When interstitial H near the interface of amorphous HfO2 on monolayer MoS2 (0.5 Å into the amorphous HfO2 from interface 2, bonded to 1 O at charge +1, bonded to 1 Hf at charge -1) is calculated with r²SCAN+rVV10 (remark: one site in one model; one charge is only metastable; the same calculation in HSE06 missed its lab check), the thermodynamic charge transition level ε(+1/-1) relative to the valence band maximum of monolayer MoS2 is 2.63 eV.